{"compound": "HfV₂B₆", "space_group": "R-3m", "method": "WC", "remark": "doubtful: it includes the strain energy of another functional's geometry", "energy of mixing from HfB2 and VB2 in the P6/mmm structure [meV/atom]": 79.13}